According to r²SCAN, Fe2Ni5Pd5 (Pmmm, No. 47) (m/n superlattice, m = 1, n = 1) has a volume per atom of 12.8 A^3/atom. At the optB86b-vdW level, CaUSi4 (Pmma, No. 51) (m/n superlattice, m = 2, n = 2) (remark: not the ground state) shows a net magnetic moment μ of 0.21 μB/atom. At the r²SCAN level, W4RuRhAg2 (P4/mmm, No. 123) (m/n superlattice, m = 1, n = 1) shows a density of electronic states g(E) within roughly 0.4 eV on either side of the Fermi level of 0.718 states/eV per atom. At the mTASK level, a sheet of Ge2SeTe (two layers, turned 180°, Se over Te) (remark: doubtful) shows an ionization energy of 2.72 eV.